Calculated properties

the reaction ScCp2Cl* → ScCp2* + Cl* on Sc/Si-terminated ScSi(010) (axes c < a < b)
functional: rev-vdW-DF2
breaking Sc-Cl bond distance at the TS: 3.53 Å
magnitude of the TS imaginary frequency with the slab atoms held fixed: 69 cm-1
q$_{Bader}$(ads) at the TS: -0.95 e
ZPE(TS) − ZPE(reactant state): -0.02 eV